Simulation summary

Q: What does r2SCAN+D3(BJ) give for Ge1 S1 Se1 (Pc)?
A: The average distance between Ge and its 4 nearest neighbours is 2.297 Å.

Task: estimate the r2SCAN+D3(BJ) result for Ge3 S8 Si1 (P1).
Answer: average distance between Ge and its 4 nearest neighbours 2.225 Å

Task: estimate the hybrid DFT (HSE06) result for Os2SiGe (P21).
Answer: average distance between Ge and its 4 nearest neighbours 2.454 Å and average distance between Si and its 4 nearest neighbours 2.405 Å